## FeRhSb5Se [P1]
r²SCAN+rVV10 results
heat of formation: -0.23 eV per atom